Relaxed structures from a DFT study of interstitial O near the interface of amorphous Al2O3 on amorphous InGaZn4O7

They can include metastable forms and reference structures, such as a clean host or a free molecule. Learned potentials proposed many of the starting structures, and made any amorphous part.

A periodic cell (Al52Ga11In11O156Zn44, charge -2), relaxed in r2SCAN:
274
Lattice="11 0 0 0 11 0 0 0 25.5228" pbc="T T T"
Zn 0.518 1.344 0.137
O 5.466 3.892 0.148
Zn 3.514 4.403 0.057
O 8.537 7.73 0.158
Al 10.659 4.58 0.344
Zn 5.066 8.613 0.379
Ga 6.604 0.467 0.492
Zn 2.17 7.011 0.455
Zn 10.473 7.887 0.493
O 6.981 9.701 0.566
In 7.518 5.758 0.68
O 3.189 8.877 0.785
Zn 8.541 2.289 1.421
O 2.945 5.604 1.441
O 5.953 7.168 1.403
O 3.877 1.841 1.647
O 10.368 1.549 1.724
O 7.68 3.939 2.04
O 6.766 1.356 2.073
O 10.847 4.457 2.11
O 0.889 7.597 2.111
In 7.712 8.377 2.131
In 5.602 3.172 2.277
Zn 4.436 6.489 2.427
O 8.616 6.49 2.474
Zn 1.331 5.652 2.639
Zn 2.443 8.932 2.668
Zn 10.678 10.884 2.653
O 9.541 9.332 2.89
O 1.625 10.689 2.938
Ga 3.015 0.985 3.053
Zn 0.28 2.741 3.123
O 4.778 4.828 3.311
Zn 10.543 7.736 3.564
O 6.953 9.612 3.571
In 8.859 4.776 3.67
O 3.786 7.877 3.66
Zn 6.138 0.541 3.757
O 2.094 2.43 3.782
O 4.266 10.855 3.765
O 5.184 2.431 4.309
O 1.845 5.461 4.516
Zn 5.374 8.781 4.492
Ga 8.636 10.201 4.474
O 10.277 0.291 4.649
O 10.158 3.323 4.606
In 3.349 3.817 4.771
Zn 5.838 5.527 4.81
O 0.916 8.436 4.893
O 7.648 0.679 5.02
O 9.805 6.457 4.982
O 6.561 7.24 5.012
Zn 0.969 10.402 5.002
Zn 2.579 7.278 5.128
O 7.479 4.534 5.228
Zn 4.214 0.257 5.689
Ga 8.181 7.27 5.748
O 8.953 8.964 5.825
Zn 9.408 1.749 5.873
In 0.273 4.763 5.866
In 6.313 2.975 6.103
O 4.637 4.699 6.126
O 5.456 9.797 6.122
O 2.325 0.146 6.155
O 1.928 3.534 6.643
In 10.748 7.95 6.637
O 3.271 7.908 6.81
Zn 6.847 0.1 6.9
O 5.129 1.429 6.932
Zn 1.54 1.633 7.04
O 7.891 1.855 7.22
O 9.844 4.322 7.241
O 0.797 6.281 7.391
Zn 2.471 9.601 7.458
O 10.703 1.469 7.561
O 8.704 7.023 7.567
Zn 5.109 8.734 7.684
O 0.594 9.415 7.722
Zn 8.089 5.038 7.775
Zn 5.043 5.368 7.932
O 6.46 4.048 8.022
Zn 2.544 6.802 8.207
Ga 2.219 3.83 8.486
O 5.636 7.092 8.503
O 6.757 9.911 8.544
Zn 4.279 1.058 8.586
Zn 9.949 2.93 8.64
Zn 10.901 10.9 8.678
O 3.841 10.148 8.764
O 2.634 2.061 8.876
Zn 7.094 2.414 8.902
Zn 10.499 5.595 8.879
In 8.187 8.498 9.037
O 3.377 5.117 9.056
O 0.689 3.984 9.523
O 8.86 4.576 9.535
O 9.446 10.097 9.759
O 5.698 1.443 9.934
O 2.559 7.649 9.906
O 8.692 2.098 10.12
O 10.598 7.026 10.217
O 1.197 10.959 10.217
Zn 5.864 10.323 10.296
Zn 5.66 7.257 10.4
In 2.908 9.612 10.642
O 7.568 7.531 10.713
Ga 8.632 0.421 10.873
In 2.128 1.721 10.942
Ga 1.204 7.231 11.037
Zn 3.556 5.146 11.134
Ga 8.463 3.758 11.153
O 4.84 8.911 11.241
Zn 10.802 9.89 11.335
Ga 5.404 2.492 11.407
O 6.63 3.88 11.426
Zn 0.473 4.439 11.442
O 3.71 3.22 11.525
Zn 9.134 6.944 11.624
O 7.185 10.681 11.629
O 3.522 0.351 11.768
O 9.682 4.982 11.942
O 5 6.171 11.938
O 1.274 8.8 12.005
O 1.81 5.778 12.098
O 9.921 0.403 12.175
O 0.758 2.671 12.196
O 9.506 8.627 12.665
Zn 6.518 5.339 12.791
O 8.515 2.649 12.923
Zn 4.78 7.887 12.94
Zn 7.822 9.513 13.01
Ga 10.226 1.956 13.115
O 5.613 1.672 13.171
Al 4.111 0.557 13.396
O 8.015 6.226 13.688
Zn 0.119 8.607 13.673
Zn 9.704 5.357 13.855
O 3.08 7.557 13.901
Zn 4.319 3.259 14.036
Al 2.08 6.09 14.013
Ga 7.138 2.436 14.108
Zn 1.567 2.75 14.149
O 6.36 8.331 14.11
O 3.156 1.666 14.274
O 2.768 4.449 14.276
O 0.316 6.714 14.287
O 4.262 10.02 14.321
O 10.634 3.835 14.423
O 6.208 4.082 14.35
O 0.162 1.333 14.514
O 7.269 10.616 14.625
O 1.298 9.686 14.817
Al 2.908 8.959 14.941
Al 7.572 7.327 14.997
Al 5.822 9.778 15.237
Al 0.403 0.027 15.569
O 7.81 1.895 15.777
O 9.009 7.859 15.893
Al 8.167 0.19 15.98
O 4.388 5.689 16.043
O 9.758 10.442 15.984
O 4.595 3.236 16.149
Al 10.797 3.803 16.136
Al 5.928 4.779 16.051
O 1.914 6.035 16.066
Al 0.281 6.715 16.098
Al 3.015 4.417 16.171
O 1.526 3.272 16.302
O 6.845 6.379 16.274
O 5.337 0.175 16.553
O 10.149 5.46 16.637
O 3.209 8.467 16.595
O 6.316 8.897 16.705
O 7.42 4.167 16.981
Al 9.753 8.979 16.977
O 0.948 0.527 17.088
Al 4.846 1.785 17.106
O 0.364 8.225 17.065
O 9.871 2.884 17.249
Al 3.489 6.487 17.403
Al 7.976 2.551 17.518
Al 8.543 5.418 17.53
Al 1.633 2.005 17.553
O 7.747 10.992 17.723
Al 6.408 7.47 17.808
Al 1.953 8.691 17.827
O 3.301 1.543 17.961
O 3.104 4.711 17.969
Al 6.077 10.249 17.97
O 6.176 2.34 18.201
O 5 6.592 18.456
O 7.766 6.615 18.601
O 2.409 7.216 18.622
O 9.498 9.43 18.681
O 2.232 10.047 18.872
O 1.095 2.934 18.956
O 8.789 1.899 19.083
Al 10.193 3.085 19.1
O 9.156 4.583 19.088
O 6.003 8.836 19.093
Al 8.938 0.136 19.234
O 5.096 0.142 19.333
Al 3.336 0.36 19.282
Al 2.51 4.185 19.521
Al 5.737 3.084 19.718
O 6.437 4.681 20.047
O 3.941 3.077 20.122
O 1.113 5.314 20.054
Al 5.176 5.921 20.075
Al 10.005 8.496 20.073
Al 8.173 5.624 20.153
O 0.73 8.422 20.171
O 10.674 0.264 20.271
Al 2.01 6.973 20.331
Al 1.177 10.155 20.444
O 9.363 6.974 20.475
O 3.554 5.561 20.632
Al 5.038 8.626 20.563
O 7.762 10.804 20.555
O 2.444 0.422 20.821
Al 6.112 0.329 20.874
O 10.494 3.05 20.942
O 3.312 8.317 20.977
O 5.921 2.058 21.149
O 5.85 7.141 21.186
Al 0.527 4.395 21.412
O 9.508 9.182 21.643
Al 10.723 1.45 21.667
O 5.29 9.968 21.653
Al 4.28 2.604 21.852
O 2.141 3.784 22.014
O 8.338 5.548 22.018
O 1.818 6.646 22.138
Al 9.022 7.291 22.193
Al 8.402 10.477 22.23
O 0.928 10.076 22.392
O 9.218 1.13 22.525
Al 3.26 5.323 22.502
Al 2.328 0.321 22.62
O 3.956 1.134 22.778
O 4.694 4.072 22.797
Al 2.971 8.05 22.756
O 1.045 1.634 22.918
O 6.823 0.306 22.974
O 10.748 4.837 22.951
O 7.621 7.937 22.998
O 4.203 6.802 23.15
Al 5.966 7.202 23.08
Al 8.919 4.584 23.343
O 10.429 7.494 23.273
O 7.519 3.371 23.385
Al 10.602 9.3 23.403
Al 5.052 10.528 23.382
Al 7.87 1.654 23.545
O 3.252 9.815 23.467
Al 0.811 6.36 23.674
Al 1.625 3.282 23.751
O 8.951 9.941 23.899
Al 6.004 4.21 23.998
O 2.248 5.088 24.072
O 5.731 8.842 24.083
O 6.533 5.863 24.19
O 1.942 7.846 24.242
Al 7.688 8.871 24.563
O 3.013 2.753 24.717
Al 2.101 9.554 25.002
O 5.014 0.385 25.058
O 0.378 3.179 25.069
O 9.049 4.713 25.116
O 0.278 9.504 25.113
O 7.976 1.449 25.261
O 2.132 0.334 25.352
O 0.31 6.153 25.427
Al 3.587 1.344 25.511

A periodic cell (Al52Ga11In11O156Zn44), relaxed in r2SCAN:
274
Lattice="11 0 0 0 11 0 0 0 25.5228" pbc="T T T"
Al 3.608 1.351 0.029
Zn 3.563 4.401 0.053
Zn 0.546 1.347 0.158
O 5.534 3.938 0.182
O 8.558 7.741 0.157
Al 10.659 4.591 0.349
Zn 5.061 8.634 0.345
Zn 2.247 6.964 0.378
Ga 6.626 0.478 0.501
Zn 10.502 7.911 0.459
O 6.999 9.715 0.561
In 7.478 5.773 0.654
O 3.187 8.848 0.782
Zn 8.602 2.256 1.428
O 5.936 7.21 1.377
O 2.973 5.591 1.453
O 3.943 1.871 1.687
O 10.425 1.554 1.799
O 6.832 1.318 2.12
O 7.759 3.884 2.095
O 10.835 4.475 2.143
O 0.879 7.618 2.139
In 7.737 8.411 2.088
In 5.694 3.164 2.291
Zn 4.464 6.485 2.39
O 8.428 6.482 2.495
Zn 1.341 5.71 2.6
Zn 2.431 8.898 2.63
Zn 10.71 10.865 2.682
O 9.561 9.327 2.906
Ga 3.05 0.958 3.037
O 1.66 10.668 3.013
Zn 0.31 2.744 3.182
O 4.897 4.86 3.341
In 9.011 4.812 3.557
O 3.804 7.867 3.646
O 6.973 9.57 3.612
Zn 10.604 7.791 3.653
Zn 6.234 0.561 3.823
O 2.138 2.412 3.799
O 4.346 10.892 3.775
O 5.33 2.439 4.375
Zn 5.345 8.832 4.417
O 1.95 5.478 4.46
Ga 8.654 10.083 4.523
O 10.272 0.234 4.699
O 10.211 3.379 4.72
In 3.404 3.832 4.671
Zn 5.779 5.689 4.874
O 9.939 6.342 4.878
O 0.972 8.437 4.988
Zn 2.632 7.299 5.13
Zn 1.04 10.407 5.053
O 7.492 4.57 5.201
O 7.63 0.463 5.299
O 6.478 7.314 5.497
Zn 4.247 0.349 5.673
O 9.037 8.764 5.739
In 0.343 4.88 5.753
Zn 9.418 1.601 5.902
Ga 8.263 7.067 5.987
O 4.649 4.635 6.102
O 2.395 0.194 6.18
In 6.3 3.005 6.236
O 5.156 9.661 6.15
O 8.091 5.201 6.413
O 1.821 3.594 6.643
In 10.805 8.082 6.769
O 3.308 7.717 6.887
Zn 6.681 10.754 6.894
O 5.303 1.298 7.019
Zn 1.538 1.664 6.986
O 8.127 2.317 7.2
Zn 5.383 8.118 7.271
O 0.609 6.189 7.411
Zn 2.791 9.581 7.468
O 10.716 1.524 7.564
O 0.845 9.494 7.742
O 9.017 7.204 7.79
Zn 4.641 5.058 7.991
O 6.105 3.841 8.245
Zn 2.351 6.794 8.267
O 6.763 9.587 8.429
Zn 9.682 2.904 8.506
Ga 1.942 3.835 8.512
O 5.686 6.665 8.496
Zn 4.215 1.176 8.61
Zn 7.263 5.46 8.596
Zn 0.076 10.958 8.705
Zn 7.019 2.25 8.85
O 2.548 2.125 8.895
Zn 10.228 5.803 8.946
O 3.867 10.282 8.927
O 3.095 5.108 9.142
O 8.765 4.524 9.284
In 8.373 8.587 9.292
O 0.359 4.038 9.392
O 9.554 10.23 9.742
O 2.429 7.695 9.912
O 5.684 1.351 9.964
O 8.608 2.087 10.102
Zn 5.717 10.219 10.082
O 1.196 0.01 10.319
O 10.476 7.152 10.313
Zn 5.596 7.239 10.382
O 7.558 7.116 10.472
In 2.87 9.612 10.7
Ga 8.596 0.428 10.887
In 2.179 1.721 11.018
Ga 8.422 3.728 11.087
Ga 1.115 7.274 11.096
Zn 3.473 5.122 11.222
O 4.804 8.818 11.219
O 6.603 3.912 11.338
O 7.228 10.35 11.335
Ga 5.424 2.475 11.392
Zn 0.418 4.417 11.352
O 3.727 3.199 11.53
Zn 10.82 10.026 11.454
O 3.531 0.317 11.816
O 9.614 4.947 11.824
Zn 9.001 6.964 11.761
O 4.953 6.138 11.937
O 1.717 5.764 12.069
O 1.226 8.835 12.065
O 0.741 2.697 12.173
O 9.796 0.45 12.258
O 9.425 8.668 12.668
Zn 6.482 5.314 12.767
O 8.457 2.67 12.879
Zn 4.751 7.847 12.96
Zn 7.755 9.58 13.028
O 5.659 1.631 13.129
Ga 10.195 2.037 13.163
Al 4.149 0.537 13.422
O 8.013 6.237 13.612
Zn 0.031 8.597 13.707
Zn 9.679 5.295 13.784
O 3.028 7.533 13.874
Zn 4.321 3.276 14.046
Al 2.016 6.074 14.023
Ga 7.124 2.442 14.11
Zn 1.597 2.698 14.15
O 6.351 8.323 14.102
O 2.734 4.432 14.236
O 0.229 6.676 14.228
O 3.215 1.668 14.288
O 6.187 4.087 14.33
O 4.242 9.985 14.33
O 0.227 1.277 14.438
O 10.517 3.739 14.396
O 7.217 10.64 14.603
O 1.257 9.637 14.843
Al 2.874 8.922 14.937
Al 7.581 7.317 14.971
Al 5.798 9.76 15.25
Al 0.381 0.011 15.559
O 7.804 1.899 15.758
O 9.054 7.828 15.842
O 9.724 10.428 15.948
Al 8.139 0.192 15.967
O 4.351 5.703 16.01
O 1.83 6.019 15.99
O 4.589 3.254 16.149
Al 10.755 3.775 16.115
Al 2.97 4.439 16.146
Al 5.897 4.783 16.053
Al 0.19 6.716 16.056
O 6.833 6.377 16.237
O 1.492 3.264 16.262
O 5.324 0.166 16.548
O 10.105 5.422 16.59
O 3.196 8.422 16.589
O 6.374 8.906 16.699
O 7.392 4.157 16.979
Al 9.738 8.974 16.966
O 0.903 0.534 17.078
Al 4.83 1.789 17.095
O 0.338 8.2 17.067
O 9.849 2.861 17.247
Al 3.503 6.502 17.4
Al 1.609 2.004 17.534
Al 7.955 2.534 17.525
Al 8.533 5.386 17.528
O 7.739 0.031 17.716
Al 6.416 7.468 17.798
Al 1.93 8.666 17.825
O 3.28 1.544 17.937
O 3.066 4.733 17.933
Al 6.079 10.258 17.972
O 6.157 2.337 18.198
O 5.016 6.568 18.434
O 7.775 6.612 18.575
O 2.415 7.207 18.626
O 9.477 9.439 18.666
O 2.221 10.043 18.846
O 1.086 2.946 18.931
O 8.772 1.913 19.105
Al 10.187 3.083 19.105
O 9.163 4.585 19.085
O 5.976 8.833 19.076
Al 8.936 0.15 19.237
O 5.084 0.144 19.321
Al 3.324 0.357 19.253
Al 2.496 4.191 19.485
Al 5.73 3.099 19.712
O 3.929 3.105 20.104
O 6.443 4.693 20.051
O 1.122 5.305 20.07
Al 8.178 5.627 20.148
Al 5.18 5.933 20.074
Al 9.996 8.507 20.061
O 0.722 8.419 20.153
O 10.67 0.265 20.265
Al 2.012 6.97 20.333
Al 1.175 10.153 20.423
O 9.342 6.991 20.467
O 3.559 5.581 20.637
Al 5.027 8.649 20.562
O 7.75 10.808 20.552
O 2.439 0.433 20.796
Al 6.1 0.348 20.856
O 10.517 3.044 20.949
O 3.299 8.341 20.98
O 5.899 2.072 21.144
O 5.843 7.163 21.182
Al 0.551 4.381 21.428
O 9.514 9.191 21.642
Al 10.733 1.442 21.672
O 5.283 9.992 21.652
Al 4.254 2.629 21.843
O 2.166 3.776 22.05
O 8.362 5.548 22.022
O 1.819 6.647 22.145
Al 9.024 7.297 22.189
Al 8.397 10.485 22.224
O 0.939 10.077 22.37
O 9.224 1.133 22.526
Al 3.271 5.341 22.508
Al 2.338 0.325 22.588
O 3.95 1.153 22.778
O 4.698 4.082 22.813
Al 2.962 8.073 22.752
O 1.054 1.625 22.948
O 6.826 0.323 22.99
O 10.772 4.826 22.976
O 7.624 7.944 22.995
Al 5.963 7.226 23.069
O 4.2 6.831 23.16
Al 8.937 4.588 23.347
O 10.427 7.499 23.283
O 7.537 3.377 23.398
Al 10.604 9.314 23.379
Al 5.06 10.564 23.379
O 3.245 9.847 23.49
Al 7.886 1.658 23.552
Al 0.808 6.366 23.671
Al 1.639 3.282 23.777
O 8.956 9.952 23.894
Al 6.026 4.219 23.987
O 2.271 5.104 24.1
O 5.741 8.872 24.073
O 6.528 5.88 24.179
O 1.929 7.868 24.237
Al 7.7 8.881 24.55
O 3.023 2.752 24.757
Al 2.104 9.573 25.012
O 5.032 0.407 25.078
O 0.392 3.183 25.109
O 9.049 4.734 25.132
O 0.282 9.543 25.101
O 7.997 1.463 25.277
O 0.333 6.16 25.45
O 2.163 0.328 25.494

A periodic cell (Al52Ga11In11O156Zn44), relaxed in r2SCAN:
274
Lattice="11 0 0 0 11 0 0 0 25.5228" pbc="T T T"
Al 3.602 1.341 0.038
Zn 3.542 4.386 0.047
Zn 0.538 1.325 0.195
O 5.493 3.888 0.166
O 8.541 7.742 0.165
Al 10.656 4.575 0.336
Zn 2.221 6.962 0.367
Zn 10.491 7.902 0.45
Zn 5.054 8.622 0.361
Ga 6.622 0.485 0.501
O 6.981 9.717 0.565
In 7.521 5.804 0.667
O 3.175 8.833 0.78
Zn 8.607 2.271 1.404
O 2.948 5.591 1.431
O 5.957 7.195 1.41
O 3.942 1.848 1.697
O 10.415 1.541 1.829
O 7.74 3.934 2.029
O 6.857 1.345 2.109
O 10.819 4.46 2.131
O 0.837 7.595 2.095
In 7.719 8.446 2.108
In 5.679 3.166 2.274
Zn 4.425 6.499 2.372
Zn 1.323 5.696 2.587
O 8.552 6.561 2.559
Zn 2.343 8.881 2.625
Zn 10.727 10.879 2.796
O 9.535 9.354 2.92
O 1.67 10.664 3.037
Ga 3.048 0.931 3.053
Zn 0.329 2.753 3.165
O 4.798 4.825 3.292
In 8.965 4.761 3.566
Zn 10.505 7.719 3.574
O 3.762 7.89 3.61
O 6.947 9.599 3.639
Zn 6.329 0.599 3.838
O 2.154 2.415 3.791
O 4.411 10.954 3.801
O 5.467 2.469 4.407
O 1.93 5.458 4.445
Zn 5.226 8.969 4.419
Ga 8.652 10.016 4.579
O 10.21 3.339 4.71
In 3.384 3.832 4.689
O 10.289 0.149 4.794
Zn 5.674 5.734 4.768
O 9.954 6.259 4.929
O 0.936 8.385 4.871
O 7.507 4.988 5.125
Zn 2.603 7.285 5.091
Zn 1.05 10.345 5.249
O 7.683 0.424 5.369
O 6.29 7.397 5.424
Ga 8.092 6.855 5.601
Zn 4.367 0.609 5.657
O 8.948 8.56 5.666
In 0.354 4.838 5.758
Zn 9.458 1.588 5.909
O 2.51 0.321 6.13
O 4.648 4.655 6.088
In 6.47 3.268 6.166
O 5.029 9.766 6.212
In 10.782 8.019 6.645
O 1.85 3.605 6.65
O 3.287 7.718 6.834
Zn 6.646 10.785 6.906
Zn 1.552 1.674 7.007
O 5.457 1.472 7.062
O 8.234 2.518 7.125
Zn 5.425 8.127 7.215
Zn 2.969 9.644 7.319
O 0.606 6.173 7.424
O 8.318 6.515 7.443
O 0.866 9.598 7.399
O 10.74 1.537 7.589
Zn 4.682 5.129 7.966
O 9.263 7.418 8.119
O 6.236 4.021 8.225
Zn 2.372 6.835 8.252
O 6.722 9.61 8.422
Zn 9.727 2.936 8.527
Ga 1.992 3.865 8.514
Zn 4.262 1.232 8.566
O 5.559 6.769 8.563
Zn 0.13 10.889 8.626
Zn 7.015 2.327 8.75
O 2.599 2.156 8.894
Zn 7.253 5.592 8.927
O 3.865 10.351 8.916
O 3.132 5.143 9.141
Zn 10.348 5.776 9.061
O 0.436 4.018 9.448
O 8.844 4.532 9.37
In 8.223 8.731 9.529
O 9.625 10.24 9.719
O 2.426 7.741 9.902
O 5.731 1.389 9.95
O 8.576 2.081 10.06
Zn 5.669 10.291 10.061
O 1.207 0.017 10.27
Zn 5.484 7.295 10.402
O 7.519 7.04 10.494
O 10.556 7.084 10.46
In 2.874 9.655 10.674
Ga 8.648 0.445 10.845
In 2.179 1.745 10.986
Ga 8.451 3.705 11.103
Zn 3.505 5.12 11.212
Ga 1.2 7.288 11.169
O 7.341 10.207 11.196
O 6.626 3.937 11.333
O 4.805 8.894 11.259
Ga 5.45 2.496 11.385
Zn 0.449 4.436 11.411
Zn 10.858 10.04 11.446
O 3.751 3.209 11.543
O 3.526 0.352 11.803
Zn 9.03 6.917 11.78
O 9.636 4.906 11.892
O 4.947 6.165 11.963
O 1.78 5.761 12.107
O 1.27 8.878 12.094
O 9.801 0.448 12.249
O 0.76 2.688 12.191
O 9.43 8.663 12.653
Zn 6.493 5.332 12.761
O 8.453 2.629 12.864
Zn 4.748 7.873 12.987
Zn 7.778 9.588 13.024
O 5.682 1.608 13.101
Ga 10.203 2.037 13.175
Al 4.157 0.539 13.407
O 8.021 6.24 13.62
Zn 0.032 8.592 13.705
Zn 9.682 5.29 13.831
O 3.034 7.534 13.894
Zn 4.325 3.284 14.031
Al 2.041 6.066 14.048
Ga 7.124 2.432 14.107
O 6.365 8.336 14.095
Zn 1.614 2.666 14.161
O 0.243 6.669 14.237
O 3.246 1.665 14.302
O 6.188 4.08 14.317
O 2.731 4.414 14.256
O 4.246 9.985 14.322
O 0.24 1.251 14.431
O 10.496 3.707 14.412
O 7.221 10.649 14.582
Al 2.874 8.929 14.946
O 1.252 9.626 14.858
Al 7.579 7.319 14.976
Al 5.803 9.766 15.247
Al 0.376 -0.001 15.569
O 7.805 1.895 15.756
O 9.056 7.817 15.844
O 9.717 10.416 15.944
Al 8.137 0.188 15.964
Al 5.898 4.776 16.048
O 4.348 5.689 16.009
O 1.84 6.013 16.006
O 4.598 3.247 16.148
Al 10.759 3.758 16.126
Al 0.201 6.709 16.065
Al 2.979 4.415 16.157
O 6.814 6.377 16.225
O 1.494 3.246 16.267
O 5.333 0.159 16.542
O 10.114 5.411 16.59
O 3.199 8.425 16.594
O 6.389 8.905 16.692
O 7.399 4.154 16.971
Al 9.734 8.964 16.968
O 0.888 0.527 17.088
Al 4.832 1.78 17.091
O 0.337 8.194 17.073
O 9.846 2.851 17.255
Al 3.497 6.486 17.399
Al 1.608 1.99 17.544
Al 7.952 2.527 17.526
Al 8.545 5.372 17.535
O 7.739 0.03 17.713
Al 6.412 7.458 17.79
Al 1.93 8.658 17.829
O 3.282 1.528 17.931
O 3.07 4.715 17.939
Al 6.084 10.251 17.973
O 6.157 2.331 18.194
O 5.012 6.558 18.431
O 7.773 6.601 18.564
O 2.411 7.194 18.623
O 9.469 9.43 18.665
O 2.221 10.035 18.845
O 1.085 2.933 18.937
O 8.764 1.907 19.109
Al 10.183 3.07 19.111
O 9.163 4.577 19.09
O 5.97 8.821 19.068
Al 8.934 0.143 19.239
O 5.088 0.137 19.321
Al 3.327 0.347 19.255
Al 2.498 4.18 19.495
Al 5.73 3.087 19.712
O 6.439 4.684 20.044
O 3.931 3.088 20.104
O 1.115 5.295 20.064
Al 8.169 5.62 20.147
Al 5.174 5.921 20.071
O 0.717 8.41 20.145
Al 9.99 8.499 20.059
O 10.665 0.255 20.259
Al 2.005 6.958 20.33
Al 1.172 10.144 20.42
O 9.33 6.985 20.464
O 7.745 10.794 20.549
O 3.553 5.565 20.633
Al 5.024 8.635 20.559
O 2.437 0.423 20.793
Al 6.098 0.337 20.864
O 10.509 3.032 20.948
O 3.295 8.327 20.975
O 5.903 2.063 21.145
O 5.838 7.149 21.181
Al 0.545 4.369 21.423
O 9.508 9.182 21.64
Al 10.727 1.429 21.67
O 5.279 9.977 21.652
Al 4.257 2.618 21.844
O 2.159 3.763 22.04
O 8.347 5.543 22.019
O 1.812 6.634 22.138
Al 9.012 7.291 22.186
Al 8.391 10.475 22.223
O 0.934 10.066 22.361
O 9.216 1.121 22.519
Al 3.263 5.326 22.506
Al 2.334 0.315 22.585
Al 2.956 8.061 22.747
O 3.95 1.14 22.772
O 4.694 4.073 22.811
O 1.05 1.612 22.936
O 6.818 0.313 22.983
O 10.761 4.814 22.966
O 7.613 7.933 22.997
Al 5.955 7.21 23.075
O 4.191 6.817 23.156
Al 8.927 4.579 23.34
O 10.416 7.488 23.275
O 7.528 3.371 23.395
Al 10.599 9.303 23.375
Al 5.051 10.553 23.381
Al 7.878 1.652 23.542
O 3.239 9.838 23.486
Al 0.797 6.352 23.66
Al 1.626 3.259 23.771
O 8.946 9.939 23.892
Al 6.016 4.21 23.999
O 2.257 5.084 24.089
O 5.732 8.858 24.084
O 6.517 5.872 24.201
O 1.917 7.859 24.223
Al 7.684 8.877 24.55
O 3.003 2.731 24.757
Al 2.098 9.563 25.009
O 5.028 0.403 25.077
O 0.373 3.154 25.104
O 9.047 4.733 25.121
O 0.276 9.532 25.09
O 7.998 1.455 25.265
O 0.319 6.144 25.43
O 2.156 0.315 25.496
